{"formula": "AlGaCuAgS4", "sg": "P2221", "xc": "HSE06", "calculated band gap [eV]": 2.54}
{"formula": "BiSrNaO3", "sg": "P21/c", "xc": "HSE06", "calculated band gap [eV]": 3.66}